orthorhombic Ba2 Ga1 Hg3 Sr2 in Pmm2, No. 25, 1 + 1 superlattice / DFT-r2SCAN / mean interatomic distance between barium and its 7 nearest neighbouring atoms 3.499 Å